First-principles data

Within r2SCAN meta-GGA, Pd2PtGa [#127] is found to have a field gradient Vzz (Pd) of 4.00 ×10²¹ V/m², a field gradient's asymmetry (Pd) of 0.83, a quadrupole coupling size (Pd) of 63.8 MHz, a highest NQR line (Pd) of 17.3 MHz, a field gradient Vzz (Ga) of 5.97 ×10²¹ V/m² and a field gradient's asymmetry (Ga) of 0.14. CaZrO3 [#62] was studied in HSE06 hybrid DFT, where its theoretical band gap equals 5.22 eV. Within r2SCAN shifted to the HSE06 gap, La2TiPdAs2O2 [#115] is found to have a theoretical onset above band gap of 0.35 eV, an onset of direct absorption at 10 per μm of 1.42 eV, a direct absorption at 589 nm of 16 per μm and an efficiency of an ideal solar cell 0.5 μm thick by direct absorption of 15.3 %. Within r2SCAN+rVV10, Ba3InBi3 [#176] is found to have an electron density of states mass of 0.33 m_e, an effective density of conduction states at 300 K of 4.8e+18 per cm³, a distance to the next conduction band of 0.21 eV, a hole mass of 0.52 m_e, a hole density of states mass of 2.4 m_e and an effective density of valence states at 300 K of 9.4e+19 per cm³.